| Formula | Symmetry | Case | Method | Remark | net magnetic moment of the simulation cell (spin only) [μ_B] | Maximum spin magnetic moment on a single atom [μ_B] |
|---|---|---|---|---|---|---|
| TaNbV2O10 | P1 | neutral O vacancy (site 8 of 10), 28-atom cell | optB88-vdW | - | 2 | 0.887 |
| Ca2SnO4 | Pbam | substitutional scandium on the tin site, 1 in 4 | DFT (PBEsol) | - | 1 | 0.215 |
| tetragonal PbTiO3 | P4mm | substitutional germanium on the oxygen site (1-fold site), 1 in 18 | MGGAC | - | 2.002 | 0.548 |
| CaBi2ZrO6 | R3 | substitutional tin on the bismuth site (site 2 of 2), 1 in 8 | DFT (LDA) | - | 0.998 | 0.346 |
| Sr4GeS5 | I4 | substitutional indium on the strontium site, 1 in 16 | BLYP | - | 1 | 0.369 |
| α-SrGeP2O8 | - | substitutional silicon on the phosphorus site, 1 in 8 | DFT (r2SCAN) | - | 1 | 0.541 |
| epsilon-In2S3 | - | substitutional palladium on the indium site, 6.25% Pd | DFT (r2SCAN) | - | 0.992 | 0.464 |
| TaP | I41md | Mn substituting for Ta, 5.56% Mn | DFT (r2SCAN) | doubtful: the moment doesn't fit the electron count, so bands are partly filled on this k-mesh | 2.684 | 3.396 |